First-principles data

[HSE06] amorphous InGaZnO4 (remark: a learned potential made the glass): share of the lowest empty state on In = 23 %, share of the lowest empty state on Ga = 12 %, share of the lowest empty state on Zn = 15 %, share of the lowest empty state on O = 51 %
[HSE06] amorphous In_1Zn_5O_x (remark: a learned potential made the glass): share of the lowest empty state on In = 13 %, share of the lowest empty state on Zn = 42 %, share of the lowest empty state on O = 45 %